Calculated properties

Calculations on Mg on Ga's site at the Ga core of the 30° Shockley partial in GaP (gallium monophosphide) (space group F-43m, No. 216) (Burgers vector 1/6⟨112⟩, line along ⟨110⟩, glide plane (111), core structure: glide set, with its core atoms paired along the line, one defect per 15.4 Å of line) with r2SCAN (remark: this method missed its lab check in Si; includes the potential of a charged line, which depends on the cell) yield a binding energy to the dislocation (positive if they attract, Fermi level 0.42 eV above the valence band) of 0.85 eV and a binding energy to the dislocation (positive if they attract, Fermi level 1.47 eV above the valence band) of 0.24 eV.

With G0W0@ωB97X-D3(BJ)//ωB97X-D3(BJ), we obtain for gaseous RuCl (name: ruthenium monochloride) (remark: not checked against measurements) a binding energy of occupied level 7 (counted from the highest, with levels of like energy grouped) of 12.4 eV and a binding energy of occupied level 8 (counted from the highest, with levels of like energy grouped) of 23.0 eV.

Calculations on a Pd substitutional on Si (Pd(Si)) in Mo3Si (trimolybdenum silicide) (space group Pm-3n, No. 223) (element-rich limits at μ_i = μ_i(pure element) or where a vacancy formation energy reaches zero, other compounds neglected) with PBEsol on r2SCAN geometries (remark: not checked against measurements) yield a solution energy (Mo-rich, Pd from bulk Pd) of 0.05 eV and a solution energy (Si-rich, Pd from bulk Pd) of 1.53 eV.

Calculations on Cr on Si's site at the C core of the basal 90° Shockley partial in SiC (carborundum) (space group P63mc, No. 186) (4H polytype, Burgers vector 1/3⟨1-100⟩, line along ⟨11-20⟩, glide plane (0001), core structure: glide set, with the single-period reconstruction, one defect per 12.3 Å of line) with r2SCAN yield a distance from Cr to its nearest atom (at the core, charge 0) of 1.86 Å, a Löwdin charge of Cr (at the core, charge 0) of 1.08 e, a Hirshfeld moment of Cr (at the core, charge 0) of 2.00 μB, a distance of its best site from the core's centre (charge 0) of 1.5 Å and an excess Voronoi volume of its best site in the clean core (charge 0) of 2.7 %.

Calculations on the aqueous conversion of [La(C4H5O6)(H2O)7]²⁺ (square antiprismatic, singlet, ligand bound by 1 carboxyl O, protonated at alcohol O ×2 and carboxyl O) to [La(C4H5O6)(H2O)5]²⁺ (square antiprismatic, singlet, ligand bound by 2 alcohol OH and 1 carboxyl O, protonated at carboxyl O and coordinated alcohol O ×2) (balanced by liquid water; ligand, in any protonation state: L-tartrate) with r2SCAN-D4/SMD//B3LYP-D4 with no outer waters (remark: not checked against measurements) yield a standard Gibbs energy change at 25 °C of 6.7 kJ/mol.

Calculations on cleavage through a sheet of C on N sites in the (10-10) plane of AlN (aluminium nitride) (space group P63mc, No. 186) (WZ phase, C coverage of the plane 1.62 nm⁻² = 1 per 4 primitive surface cells, cell charge q = 0, interlayer distance at the cut 1.79 Å, both surfaces Al–N terminated) with r2SCAN (remark: not checked against measurements) yield a change in the rigid work of separation per C atom (from the pure crystal's) of -0.77 eV, a peak traction (in rigid separation) of 43.9 GPa and a relative change in the peak traction (from the pure crystal's) of -1.4 %.

With PBEsol, we obtain for polar orthorhombic (Pca21) HfO2 with Sr on 6.25% of the cation sites and Mo on 6.25% of the cation sites (stress-free, one quasi-random Hf28Sr2Mo2O64 cell, uniform polarization reversal with oxygen crossing the cation planes, through Pbcm) (remark: the same calculation in r2SCAN+rVV10 missed its lab check; real films switch at far lower fields) an intrinsic coercive field from the path's steepest slope (forward) of 17.9 MV/cm and an intrinsic coercive field from the path's steepest slope (backward) of 17.0 MV/cm.

Calculations on Be on C's site next to Mg on C's site in C (space group Fd-3m) (charge -1, spin 1/2, about Cs symmetry, nucleus: C with 4 C at 1.49 to 1.55 Å, 1.49 Å from the atom with the most spin) with r2SCAN on HSE06 geometries (remark: in a test radical the isotropic part was over 25% off the all-electron value) yield an isotropic ¹³C hyperfine coupling a of -16.3 MHz and an axial ¹³C hyperfine coupling b (A∥ = a + 2b) of 1.02 MHz.

With LAK on r2SCAN geometries, we obtain for an O atom (bonded to 2 In and 2 Zn at 1.91 to 2.34 Å) in In-Zn-O in the amorphous phase (In:Zn at. ratio 5:1) (no defects, quench #5) (remark: such values missed their lab check; a learned potential made the glass) a quadrupole coupling C_Q of ¹⁷O of 1.01 MHz.

Calculations on Tl-doped Si3Ge (P-4m2, 1.5×10²¹ cm⁻³, 4.17% of Si sites substituted) (ordered-alloy crystal, periodically repeated neutral dopant, C2v site next to 2 Si and 2 Ge, fixed undoped r2SCAN cell, no spin–orbit coupling) with TASK on r2SCAN geometries (remark: not checked against measurements; another form is close in energy, and other methods may prefer it; the band is ill-defined at some k-points) yield a spectral weight kept by the unfolded band (at the Fermi surface) of 64 %, a share of the band on Tl (at the Fermi surface) of 12 % and a share of the band on the replaced atom before doping (at the Fermi surface) of 2.8 %.

Calculations on a Ga substitutional on Si paired with a Ga substitutional on Si (Ga(Si)–Ga(Si)) in quartz (silicon(IV) oxide) (space group P3221, No. 154) (charge -1, spin 1/2, about C1 symmetry, nucleus: O with 1 Si at 1.58 Å and 1 Ga at 1.78 Å, 2.91 Å from the atom with the most spin) with HSE06 yield a principal ¹⁷O hyperfine value (smallest in size) of 3.45 MHz, a principal ¹⁷O hyperfine value (middle in size) of 3.49 MHz, a principal ¹⁷O hyperfine value (largest in size) of -9.89 MHz and a core-polarization part of the isotropic ¹⁷O hyperfine coupling of 3.49 MHz.

Calculations on a wurtzite AlN(0001) film sandwiched between Ti-terminated TiN(111) electrodes under short-circuit conditions (8 cation planes thick, rock-salt TiN strained to fit the film, abrupt single-domain model, with 1/3 N removed for each outermost cation at its top interface, at the top electrode) with r2SCAN+rVV10 (remark: this method missed its lab check; sensitive to spin; includes any change in the interface's bonding) yield a change in the electron barrier on polarization switching (pointing away from the electrode minus toward it) of -0.70 eV and an effective screening length of -0.022 Å.

With HSE06 on r2SCAN geometries, we obtain for an O atom (bonded to 2 In, 1 Ga and 1 Zn; 3.54 Å from the defect) at interstitial H (charge -1; as a hydroxyl; nearest metals Zn at 2.5 Å, Zn at 2.6 Å, In at 2.8 Å, Ga at 3.0 Å and In at 3.2 Å) in amorphous multicomponent oxide with In, Ga and Zn cations in a mole ratio of 2:1:3 (remark: such values missed their lab check; a learned potential made the glass; it may ionize in a larger cell; metals trap two of the electrons, and in HSE06 such forms are almost never as stable as charge +1; includes a lasting rearrangement of the glass) a quadrupole coupling C_Q of ¹⁷O of 2.43 MHz.

Calculations on an O atom (bonded to 1 In and 2 Zn; 3.77 Å from the defect) at two interstitial H from a split H2 (charge 0; as one H on metal and a hydroxyl; the metals nearest to either H are Zn at 1.7 Å, In at 2.1 Å, Zn at 2.5 Å, Zn at 2.5 Å and In at 2.7 Å) in amorphous InGaZnO4 (cooled at 270 K/ps) with HSE06 on r2SCAN geometries (remark: such values missed their lab check; a learned potential made the glass) yield a quadrupole coupling C_Q of ¹⁷O of -3.11 MHz.

With r2SCAN, we obtain for an N dangling bond (backed by three Ga) with added F near the interface of Si3N4 on the polar faces of GaN (1.0 Å into the GaN from interface 2, the N face, (000-1), of GaN against Si3N4) (remark: one site in one model; shallow levels aren't counted; a lower structure may be missing; the passivant doesn't stay bonded at the defect; the defect moves or rebonds away from this site; a nearby site is lower; a lower state of another sort isn't counted; its depth differs with its charge) a stable charge with the Fermi level at the VBM of GaN of 0.00 e and a stable charge with the Fermi level at the CBM of GaN of -2 e.

Calculations on W substituting for Al at the RuAl(110)/Ta-terminated WC-type TaN(0001) coincidence interface (1 solute per 1.51 nm², 6:10 surface unit cell match, twist angle 24.7°, TaN strain 1.6% and -0.5%) with r2SCAN (remark: not checked against measurements; an idealized interface, with no sites tried inside the TaN) yield a segregation energy from a substitutional site in bulk RuAl (negative if bound) (most stable site) of 0.14 eV.